First-principles data

Au(110)/CsAu(110) was studied in r2SCAN+rVV10 (remark: this method failed a lab check: work of separation), where its interface separation energy equals 1.26 J/m^2.
Within HSE06+SOC, the ZnO/Mg$_{0.1875}$Zn$_{0.8125}$O heterojunction on ZnO(0001) (remark: this method failed a lab check: barrier for holes) is found to have a ΔE$_{v}$ (ZnO relative to Mg$_{0.1875}$Zn$_{0.8125}$O) of 0.141 eV.
Re on top of SiGe(001) was studied in r²SCAN, where its specific interface energy γ$_{i}$ equals 1.24 J/m^2.
rhombohedral GeTe(11$\bar{2}$0)/TiS$_{2}$(0001) was studied in r2SCAN+rVV10, where its interface separation energy equals 0.336 J/m^2, its minimum atom–atom distance between film and substrate equals 2.50 angstrom and its interface dipole equals -1.11 eV.
Within r2SCAN+rVV10, Cu$_{6}$Sn$_{5}$(001)/SrSiO$_{3}$(11$\bar{1}$) is found to have a minimum atom–atom distance between film and substrate of 1.96 angstrom and an interface dipole of 0.769 eV.
Within r2SCAN+rVV10 with HSE06 band edges, a Rb$_{2}$S(111)/La$_{2}$Pd$_{2}$O$_{5}$(110) stack is found to have a ΔE$_{v}$ (Rb$_{2}$S relative to La$_{2}$Pd$_{2}$O$_{5}$) of -0.170 eV and a ΔE$_{c}$ (Rb$_{2}$S relative to La$_{2}$Pd$_{2}$O$_{5}$) of -0.0705 eV.
the a-HfSiO$_{4}$/Ga$_{3}$Zr interface was studied in r²SCAN (remark: a learned potential made the glass), where its work function Φ of the detached electrode equals 4.26 eV and its ideal work of separation with unrelaxed surfaces equals 0.577 J/m^2.
a bilayer with GaS on top of BiITe was studied in r2SCAN+rVV10 with HSE06 band edges (remark: this method failed a lab check: barrier for holes), where its ΔE$_{v}$ (BiITe relative to GaS) equals 1.04 eV.
Within r2SCAN+rVV10 with HSE06 band edges, a TiSe(10$\bar{1}$0) contact to NaF(100) (remark: this method failed a lab check: a barrier's change between two metals on one substrate) is found to have an n-type Schottky barrier of 4.13 eV and a p-type Schottky barrier of 4.70 eV.
a trigonal GeO$_{2}$(10$\bar{1}$1)/TiO$_{2}$(100) (P4$_{2}$/mnm) stack was studied in r2SCAN+rVV10 with HSE06 band edges, where its ΔE$_{v}$ (GeO$_{2}$ relative to TiO$_{2}$) equals -1.35 eV and its ΔE$_{c}$ (GeO$_{2}$ relative to TiO$_{2}$) equals 0.708 eV.
Within r²SCAN, the (001) WFeB surface [Pnma, #62] is found to have an E$_{vac}$ − E$_{F}$ of 4.28 eV.
Im-3m Ta(100) on P213 RuSi(100), fit 2 was studied in r2SCAN+rVV10 (remark: this method failed a lab check: work of separation), where its interface separation energy equals 5.03 J/m^2.
Within r2SCAN+rVV10, Fm-3m NbC(100) on Fm-3m Au(100) is found to have an interface separation energy of 1.87 J/m^2, a minimum atom–atom distance between film and substrate of 2.18 angstrom and a contact potential V$_{c}$ of -1.37 eV.
Within r2SCAN+rVV10, Ti$_{5}$Al$_{2}$C$_{3}$(0001)/LaYO$_{3}$(110) is found to have a minimum atom–atom distance between film and substrate of 2.07 angstrom and an interface dipole of 4.16 eV.
Within r2SCAN+rVV10, tetragonal MoO$_{2}$(100)/cubic HfO$_{2}$(110) (remark: this method failed a lab check: work of separation) is found to have an interface separation energy of 1.68 J/m^2.
P4/nmm Ba2OTe(001) on R3m InSe(0001) was studied in r2SCAN+rVV10, where its interface separation energy equals 0.308 J/m^2, its minimum atom–atom distance between film and substrate equals 3.64 angstrom and its interface dipole equals -0.475 eV.
Within r2SCAN+rVV10 with HSE06 band edges, MoSSe monolayer (Se side down) on a VSe$_{2}$ electrode (remark: this method failed a lab check: a barrier's change between two contacts, against spectra) is found to have an n-type Schottky barrier of 1.43 eV and a p-type Schottky barrier of 0.520 eV.
Within r2SCAN+rVV10 with HSE06 band edges, an AuSn(10$\bar{1}$1) contact to LiZnP(110) (remark: this method failed a lab check: a barrier's change between two metals on one substrate) is found to have an n-type Schottky barrier of 1.08 eV and a p-type Schottky barrier of 0.771 eV.
a LaAsTe(001)/MoSe$_{2}$(0001) stack was studied in r2SCAN+rVV10 with HSE06 band edges, where its ΔE$_{v}$ (LaAsTe relative to MoSe$_{2}$) equals 1.03 eV and its ΔE$_{c}$ (LaAsTe relative to MoSe$_{2}$) equals 0.0863 eV.
Within r2SCAN+rVV10, MoB(001)/Cu(100), lattice match 4 is found to have an interface separation energy of 3.52 J/m^2, a minimum atom–atom distance between film and substrate of 1.99 angstrom and a contact potential V$_{c}$ of 0.164 eV.
MoSSe monolayer (Se side down) on a Cu(111) electrode was studied in r2SCAN+rVV10, where its work of separation without relaxation equals 0.863 J/m^2, its equilibrium interlayer distance d$_{eq}$ equals 2.50 angstrom, its WF of the contact equals 5.02 eV and its vacuum level shift on adding the 2D layer equals 0.0229 eV.
ZnMoN$_{2}$ [P6$_{3}$mc, #186] was studied in r²SCAN, where its formation energy from the elements equals -0.43 eV/atom.
Hf$_{3}$Ge(100)/WO$_{3}$(001) was studied in r2SCAN+rVV10, where its minimum atom–atom distance between film and substrate equals 2.07 angstrom and its interface dipole equals -2.45 eV.
Within r2SCAN+rVV10, ThO$_{2}$(111)/MgAl$_{2}$C$_{2}$(0001) is found to have an interface separation energy of 0.756 J/m^2, a minimum atom–atom distance between film and substrate of 1.94 angstrom and an interface dipole of -1.10 eV.
Ni$_{3}$Sn$_{4}$(20$\bar{1}$)/MgTe$_{2}$O$_{5}$(010) was studied in r2SCAN+rVV10 (remark: this method failed a lab check: work of separation), where its interface separation energy equals 0.635 J/m^2.
Within r2SCAN+rVV10 with HSE06 band edges, a CdP$_{2}$(100)/Cs$_{2}$TeCl$_{6}$(111) stack, lattice match 2 is found to have a ΔE$_{v}$ (CdP$_{2}$ relative to Cs$_{2}$TeCl$_{6}$) of 2.18 eV and a ΔE$_{c}$ (CdP$_{2}$ relative to Cs$_{2}$TeCl$_{6}$) of 1.11 eV.
Within r2SCAN+rVV10, Al(111)/RbHoO$_{2}$(10$\bar{1}$4) (remark: this method failed a lab check: work of separation) is found to have an interface separation energy of 0.863 J/m^2.
Within r²SCAN, Ru$_{2}$Si [Pnma, #62] is found to have a cell volume per atom of 13.0 Å³ per atom.
Within r²SCAN, the a-Al$_{2}$O$_{3}$/Hf$_{3}$Pt interface (remark: a learned potential made the glass) is found to have a work function Φ of the detached electrode of 3.52 eV and an ideal work of separation with unrelaxed surfaces of 3.45 J/m^2.
Within r2SCAN+rVV10 with HSE06 band edges, a Rb$_{2}$Se(110)/CuGaSe$_{2}$(110) stack is found to have a ΔE$_{v}$ (Rb$_{2}$Se relative to CuGaSe$_{2}$) of -0.690 eV and a ΔE$_{c}$ (Rb$_{2}$Se relative to CuGaSe$_{2}$) of 0.577 eV.
a TaN(10$\bar{1}$0) (P$\bar{6}$2m) contact to BaZnF$_{4}$(110) was studied in r2SCAN+rVV10 with HSE06 band edges (remark: this method failed a lab check: a barrier's change between two metals on one substrate), where its p-type Schottky barrier equals 6.29 eV.
FePd(100)/Cu(100), lattice match 2 was studied in r2SCAN+rVV10, where its interface separation energy equals 3.26 J/m^2, its minimum atom–atom distance between film and substrate equals 2.36 angstrom and its contact potential V$_{c}$ equals -0.225 eV.